Calculated properties

Formula, System, Method, Remark, Result
gaseous SiH3CH2CH2SiH2, -, ωB97M-V//ωB97X-D3(BJ), not checked against measurements, adiabatic electron affinity E_ea 1.47 eV
cleavage of the Ge–H bond in the GeH(SiH3)2–H cluster model of SiGe by HF2⁻ in aqueous solution, "3 additional explicit water molecules, 1 M etchant, direct pathway without adduct formation", B3LYP-D4/C-PCM, this method missed its lab check; ωB97M-V's barriers for Ge and SiGe are far above those from measured etch rates, increase in Gibbs energy at 25 °C across the pair of points setting the barrier in ωB97M-V 138.9 kJ mol⁻¹
Ga dangling bond (backed by three N) with added Cl near the interface of Al2SiO5 on GaN(0001), "Ga-face GaN(0001)/Al2SiO5, interface no. 1, 0.8 Å on the GaN side", HSE06, "one site in one model; the site was built around H, so may be tight; a lower structure may be missing; the passivant also bonds to other atoms; not checked against measurements", "passivation reaction energy relative to Cl2 molecules, with the Fermi level at GaN midgap (negative if exothermic) 0.17 eV; passivation reaction energy (negative if exothermic) from HCl, releasing 1/2 H2 (Fermi level at mid-gap of GaN) 1.15 eV"
bare anatase TiO2(101) slab, "ordered monolayer of the sulfonic acid C6H6O3S (R-SO3H → RSO3* + H*, R = phenyl, H* on a surface anion)", optB88-vdW on rev-vdW-DF2 geometries, this kind of calculation missed its lab check, "packing density with the lowest energy per molecule among 2.58, 3.45 and 5.17 2.58 molecules/nm²"
"amorphous Si3N4 with NH2 and NH site densities of 4.3 and 4.3 nm⁻², respectively, vs. amorphous SiO2 with an OH site density of 4.1 nm⁻²", "initial uptake of bis(cyclopentadienyl)dihydridomolybdenum with no inhibitor, gas-phase precursor at a pressure of 10 Pa", transition-state theory on optB88-vdW//r²SCAN+rVV10 (no better than guessing on published processes), "r2SCAN+rVV10 missed its lab check on sticking probabilities; first steps on ideal surfaces, not a film's selectivity; one patch of a glass that a learned potential made; the limits are for a further step that takes 1 s or no time; the slab has a lower form; this approach missed its lab check on selectivity; uptake on SiO2 may be too high", lower bound on log₁₀(r_Si3N4/r_SiO2) at 150 °C -18.5; lower bound on log₁₀(r_Si3N4/r_SiO2) at 250 °C -14.9; upper limit of the base-10 logarithm of the uptake rate on Si3N4 relative to SiO2 at 150 °C -15.6; upper limit of the base-10 logarithm of the uptake rate on Si3N4 relative to SiO2 at 250 °C -12.8
polar Pca2₁ phase of Hf0.5Zr0.5O2 with 6.25 cat.% Ba and compensating vacancies on 3.12% of O sites, "(001)-oriented film, ε = -2% (biaxial), one Hf15Zr15Ba2O62 special quasirandom structure, monodomain, x1 along the long cell axis, x3 along P referenced to fluorite", LDA, not checked against measurements, piezoelectric tensor element e31 -0.69 C m⁻²; piezoelectric tensor element e32 -1.99 C m⁻²; piezoelectric tensor element e15 -0.01 C m⁻²; piezoelectric tensor element e24 0.63 C m⁻²
orthorhombic antipolar polymorph of HfO2 with Pbca symmetry, "in-plane cell vectors of the polar phase's (011) plane scaled by -3% biaxial strain, own orientation of lowest energy", r²SCAN+rVV10, -, "unit-cell volume per cation site 31.88 Å3; σ_∥ (mean in-plane stress, tensile positive) -13.1 GPa"
gas-phase dissociation CH2OMe → OCH3 + CH2, parent molecule: methoxymethyl radical, B2GP-PLYP-D3(BJ)//ωB97X-D3(BJ), not checked against measurements, bond dissociation energy at 0 K 4.12 eV
"Si(100)-(2×1), with one F on each dimer atom", "etch step (*Ge)2SiF2 + HF(g) → (*Ge)SiF3 + *GeH (HF breaking the Si-Ge back bond; once the site has reacted with 1 F2; Ge in place of two of the site's Si neighbours), 1.18 nm² cell", r²SCAN+rVV10, -, "d_Si-F (new bond, product) 1.59 Å; d_Ge-H (new bond, product) 1.53 Å"
clean (0001) surface of ruthenium, "reaction [C2H5S]* + Hf(NMe2)4 → NMe2* + [C2H5S]Hf(NMe2)3 (Hf(NMe2)4 = tetrakis(dimethylamido)hafnium) at a full inhibitor layer of ethanethiol (bound by EtSH → C2H5S* + ½ H2; 6.3 per nm²), less one molecule per cell,, in-plane cell area 1.57 nm², pressure of the gas 10 Pa", transition-state theory on rev-vdW-DF2//r²SCAN+rVV10, "not checked against measurements; from a constrained structure, not a true saddle; with estimated vibrations", "log10 of the surface reaction rate constant relative to the adsorbed state, k in s⁻¹, T = 250 °C -25.0"
"single V atom on unsupported monolayer hexagonal BN with a one-ring, six-atom pore", -, RPBE on r²SCAN+rVV10 geometries, the same calculation in r2SCAN+rVV10 missed its lab check, "adsorption energy at the most stable site, relative to the isolated atom (positive = bound) 5.57 eV; ΔE_min (ref. adatom on pristine sheet) -5.29 eV"
aqueous Si-Si bond oxidation reaction SiH(OH)2-SiH3 + H2O2 (cluster model of silicon), "1 M etchant, 3 extra explicit solvent waters, competing path to the lowest found, oxidation in multiple steps", DLPNO-CCSD(T)/CBS//B3LYP-D4 plus ωB97M-V/SMD solvation, this method missed its lab check, "overall free-energy barrier ΔG‡ (25 °C, largest climb from the reactants or any earlier minimum) 95.5 kJ mol⁻¹"
gas-phase dissociative electron attachment e⁻ + Ga(OMe)3 → Ga(OMe)2 + OCH3⁻, -, r²SCAN-D4//ωB97X-D3(BJ), not checked against measurements, thermochemical onset at 0 K 2.01 eV
am-InGaZnO4, "In atom (neighbours O at 2.08, 2.10, 2.13, 2.14 and 2.25 Å; nearest metal In at 3.24 Å; 2.37 Å from the defect) at an O vacancy (charge +1; the missing O was bonded to 1 In, 2 Ga and 1 Zn; nearest metals Ga at 2.0 Å, In at 2.4 Å, Ga at 2.5 Å, Ga at 2.8 Å and Zn at 2.9 Å)", LAK on r²SCAN geometries, a learned potential made the glass; it may ionize in a larger cell; this form is never the stable one in HSE06, s-orbital spin population in the atom's PAW sphere 0.002 electrons; α minus β p-electron population in the atom's PAW sphere 0.003 electrons; local d spin magnetization in the PAW sphere 0.005 electrons
gaseous PCl5⁻, "doublet, anion of: phosphorus pentachloride", ωB97X-D3(BJ), -, P partial atomic charge (Hirshfeld) 0.23 e; lowest net atomic charge on Cl from Hirshfeld population analysis -0.28 e; most positive Hirshfeld charge on a single Cl atom -0.12 e; Hirshfeld N_α − N_β for the P atom 0.33; lowest Hirshfeld spin population on a single Cl atom 0.00; most positive spin population of an individual chlorine atom from Hirshfeld analysis 0.17
"isolated Rh atom on defective free-standing ML 1T-HfS2 (one V_S, upper S sublayer)", -, r²SCAN+rVV10, this method missed its lab check; may not be converged, "adsorption energy at the most stable site, relative to the isolated atom (positive = bound) 5.51 eV; ΔE_TS for atom permeation, referenced to the gas-phase atom -4.08 eV; energy at the most stable site relative to bulk Rh 0.28 eV; energy at the through-sheet saddle point with respect to bulk rhodium 1.70 eV; ΔE_min (ref. adatom on pristine sheet) -1.31 eV; energy change from an adatom on the pristine sheet to the transition state for crossing the sheet 0.12 eV"